At the LDA level, a neutral hydrogen self-interstitial (Hᵢ) in orthorhombic Co1 H3 Sc1 [Cmcm, no. 63] (supercell size: 40 atoms) shows a DOS within ~0.4 eV of EF of 0.314 states/eV per atom, a net spin magnetization integrated over the cell of 0.000 μ_B and a maximum spin magnetic moment on a single atom of 0.000 μ_B.
At the LDA level, monoclinic C2 Hf1 Nb2 [C2/m, no. 12] shows a DOS within ~0.4 eV of EF of 0.341 states/eV per atom.